Simulation summary

Compound	Symmetry	Case	Theory	Remark	Result
vacancy-compensated Lu-doped Pca2₁ HfO2, Lu on 18.8% of cation sites and vacancies on 4.69% of O sites	-	stress-free, one quasi-random Hf26Lu6O61 cell, uniform polarization reversal with the polar and spacer layers swapping roles	DFT-r2SCAN	not checked against measurements; the polar phase is strongly distorted; a more distorted form of the stress-free polar phase is lower	switching barrier 65.3 meV per formula unit; energy of the reversed state relative to the start, with the dopants left in place 62.3 meV per formula unit; spontaneous polarization (half the charge switched along c) 34.1 μC/cm²
HF2⁻-mediated Ge–Si bond scission in the SiGe model cluster Ge(GeH3)2(OH)-SiH3 in water	-	3 further explicit waters, etchant at 1 mol/L, direct path with no adduct	ωB97M-V/SMD//B3LYP-D4	this method missed its lab check	electronic energy of the reactant complex relative to the separated reactants -39.0 kJ/mol; electronic energy of the first transition state relative to the separated reactants (Ge-F forms and Ge-Si breaks) 80.5 kJ/mol; electronic energy of the intermediate relative to the separated reactants (with the bond broken and a new group on the center) 74.2 kJ/mol; electronic energy of the second transition state relative to the separated reactants (H transfer) 88.8 kJ/mol; electronic energy of the product complex relative to the separated reactants -57.5 kJ/mol
LaRh2B2C	I4/mmm	r2SCAN structure	DFT-HSE06	-	mean Fermi velocity 7.12 ×10⁵ m/s
freestanding (101)-oriented tetragonal HfO2 (P42/nmc) thin film with a thickness of 5 cation layers	-	indexed on a 3.6 × 3.6 × 5.2 Å cell, with 1 H2O taken up on each face per 45 Å² cell	PBEsol on r2SCAN+rVV10 geometries	not checked against measurements	energy relative to the bulk monoclinic (P21/c) phase and free H2O at 0 K 308.8 meV per cation; energy of the crystal that it was cut from relative to the bulk monoclinic (P21/c) phase 134.8 meV per cation